Compound, System, Functional, Remark, Dissolution energy relative to bulk Pt [eV], Solution energy relative to a free platinum atom [eV]
extra Pt atom in organosilicate glass (SiCOH) whose bridges are one-quarter CH2, "net charge +2, Fermi energy at midgap, cell average over ground-state sites", PBEsol on r2SCAN geometries, not checked against measurements; the glass is a bond-switching model, 6.68, 0.27